Task: estimate the r²SCAN+rVV10 result for the etch step (*CH2)2(*O)SiF + HF(g) + H2O(g) → (*CH2)2SiF2 + *OH + H2O(g) (HF breaking the Si-O back bond, with H2O as the proton's relay; CH2 in place of two of the site's O neighbours) on (101) surface of α-cristobalite SiO2 with a single-silanol density of 4.9 nm⁻² (1.63 nm² cell) (remark: the saddle covers only a later part of the step).
Answer: Si-F distance at the transition state (a bond that the reaction forms) 1.71 Å, transition-state O-H distance, shorter of the two bonds made 0.98 Å, transition-state O-H distance, longer of the two bonds made 1.24 Å, fluorine–hydrogen separation in the transition state for the bond that breaks 1.76 Å, oxygen–hydrogen separation in the transition state for the bond that breaks 1.24 Å and silicon–oxygen separation in the transition state for the bond that breaks 1.89 Å

Q: What does r²SCAN+rVV10 give for the etch step (*Si)(*SiH)2Si(OH) + HF(g) → (*SiH)2SiF(OH) + *SiH (HF breaking the Si-Si back bond) on Si(110) surface with each topmost Si atom bonded to one H atom (1.25 nm² cell)?
A: The Si-F distance at the transition state (a bond that the reaction forms) is 2.08 Å, the Si-H distance at the transition state (a bond that the reaction forms) is 1.99 Å, the fluorine–hydrogen separation in the transition state for the bond that breaks is 1.02 Å, the TS bond distance of the Si–Si bond cleaved in the reaction is 3.00 Å and the lower bound for the imaginary wavenumber at the transition state is 261 cm^-1.